Simulation summary

With r²SCAN (VASP, unrelaxed, k points: 4), we obtain for Si0.5Ge0.5 contacted by an amorphous Ti0.50(Si,Ge)0.50 film incorporating phosphorus on silicon site 2 (adjacent to 1 Ti, 2 Ge and 2 Si, sample 15) a segregation energy relative to the bulk of -0.59 eV and a change in electron Schottky barrier height of -0.205 eV.